First-principles data

* the reaction CH3NHCH2* → CH3NHCH* + H* on Ru(0001): rev-vdW-DF2 breaking C-H bond distance at the TS 1.59 angstrom, magnitude of the imaginary frequency at the transition state in the rigid-slab approximation 826 cm^-1, net Bader charge on the adsorbate in the activated complex -0.26 e, ZPE correction to the forward barrier -0.12 eV